Simulation summary

| formula | space group | system | functional | remark | result |
|---|---|---|---|---|---|
| Ir$_{4}$NbMg$_{3}$ | I4$_{1}$/amd | - | PBEsol | - | electronic DOS in a window of about ±0.4 eV centered on the Fermi energy 0.301 states/eV per atom; energy relative to the P4/mmm ordering 7.928 meV/atom |
| Ti4Al2CN | P-31m | at 15 GPa | r2SCAN | - | electronic DOS in a window of about ±0.4 eV centered on the Fermi energy 0.389 states/eV per atom |
| Zr$_{5}$Sb$_{4}$ | P6$_{3}$/mcm | ε$_{biax}$ = -3% in the (11$\bar{2}$0) plane, all other strains zero | r2SCAN | - | electronic DOS in a window of about ±0.4 eV centered on the Fermi energy 0.535 states/eV per atom; strain energy 35.41 meV/atom; half-trace of the in-plane stress tensor (compression negative) -9.149 GPa |
| ScNi3Ga2 | P63/mmc | -3% uniaxial strain along [0001], other dimensions held | mTASK | - | electronic DOS in a window of about ±0.4 eV centered on the Fermi energy 0.409 states/eV per atom |
| In$_{2}$Au$_{5}$ | Cccm | - | r2SCAN | - | electronic DOS in a window of about ±0.4 eV centered on the Fermi energy 0.299 states/eV per atom |
| Sn3Si3C8 | R3m | - | PBEsol | doubtful: the average over energy may be far from the value at the Fermi level itself, and can even change the other way | electronic DOS in a window of about ±0.4 eV centered on the Fermi energy 0.052 states/eV per atom |
| Cu$_{10}$Au$_{3}$AgMg$_{2}$ | Cm | - | r2SCAN | - | electronic DOS in a window of about ±0.4 eV centered on the Fermi energy 0.309 states/eV per atom |
| IrMo$_{2}$WO$_{8}$ | P2/m | - | r2SCAN | - | electronic DOS in a window of about ±0.4 eV centered on the Fermi energy 0.441 states/eV per atom |
| ordered SnSe$_{0.5}$S$_{1.5}$ | Pmc2$_{1}$ | - | PBEsol | - | electronic DOS in a window of about ±0.4 eV centered on the Fermi energy 0.118 states/eV per atom |
| Cu$_{5}$MgS$_{5}$Se | P3m1 | (0001) biaxial strain, ε = -1.5% | HSE06 | - | electronic DOS in a window of about ±0.4 eV centered on the Fermi energy 0.498 states/eV per atom |
| TiAlO3 (titanium aluminum oxide) | Pnma, no. 62 | +4.5% biaxial strain in the (001) plane, other dimensions held | PBEsol | - | electronic DOS in a window of about ±0.4 eV centered on the Fermi energy 0.445 states/eV per atom; near-E$_{F}$ spin polarization 98.43 %; maximum atom-resolved spin moment 0.909 Bohr magnetons; strain energy 52.27 meV/atom; half-trace of the in-plane stress tensor (compression negative) 19.02 GPa |
| Al$_{6}$NiCu$_{3}$Co$_{2}$ | Pm | +1.5% uniaxial deformation along [001] | WC | - | electronic DOS in a window of about ±0.4 eV centered on the Fermi energy 0.382 states/eV per atom |
| Mn6Co7 | R-3m | - | r2SCAN | - | electronic DOS in a window of about ±0.4 eV centered on the Fermi energy 0.720 states/eV per atom; near-E$_{F}$ spin polarization -18.99 %; maximum atom-resolved spin moment 3.685 Bohr magnetons |
| PtSn2V2S10 | P-3m1 | - | rev-vdW-DF2 | doubtful: the average over energy may be far from the value at the Fermi level itself, and can even change the other way | electronic DOS in a window of about ±0.4 eV centered on the Fermi energy 0.379 states/eV per atom |
| Sn$_{3}$Pd | Cmce | (100) biaxial strain, ε = +1% | r2SCAN | - | electronic DOS in a window of about ±0.4 eV centered on the Fermi energy 0.352 states/eV per atom; half-trace of the in-plane stress tensor (compression negative) 1.453 GPa |
| InNi$_{2}$ | Pnma | - | GAM | - | electronic DOS in a window of about ±0.4 eV centered on the Fermi energy 0.775 states/eV per atom |
| WNb$_{2}$Si$_{3}$C$_{6}$ | P3m1 | - | SCAN | - | electronic DOS in a window of about ±0.4 eV centered on the Fermi energy 0.362 states/eV per atom |
| IrRhZnAl | F-43m | - | PBEsol | doubtful | electronic DOS in a window of about ±0.4 eV centered on the Fermi energy 0.319 states/eV per atom |
| Mn$_{5}$Li$_{7}$O$_{12}$ | P2/m | - | r2SCAN | doubtful: the run may have ended in a false, metastable or unconverged electronic or spin state | electronic DOS in a window of about ±0.4 eV centered on the Fermi energy 0.515 states/eV per atom; near-E$_{F}$ spin polarization 30.75 %; maximum atom-resolved spin moment 3.680 Bohr magnetons |
| NbPt | Pnma | - | vdW-DF-cx | - | electronic DOS in a window of about ±0.4 eV centered on the Fermi energy 0.733 states/eV per atom |
| ScHf2Fe9 | R-3m | -3% uniaxial strain along [0001] | r2SCAN | - | electronic DOS in a window of about ±0.4 eV centered on the Fermi energy 0.572 states/eV per atom; near-E$_{F}$ spin polarization -7.01 %; maximum atom-resolved spin moment 2.442 Bohr magnetons |
| Mn3Pd2Ni | Imma | - | r2SCAN | - | electronic DOS in a window of about ±0.4 eV centered on the Fermi energy 0.373 states/eV per atom; near-E$_{F}$ spin polarization -24.74 %; maximum atom-resolved spin moment 4.141 Bohr magnetons |
| W$_{3}$TaSe$_{8}$ | P$\bar{6}$m2 | - | r2SCAN | - | electronic DOS in a window of about ±0.4 eV centered on the Fermi energy 0.201 states/eV per atom |
| Ta7Pt6 | R-3m | -1.5% uniaxial strain along [11-20] | r2SCAN | - | electronic DOS in a window of about ±0.4 eV centered on the Fermi energy 0.647 states/eV per atom; strain energy 5.170 meV/atom; uniaxial stress (+ tensile, − compressive) -6.697 GPa |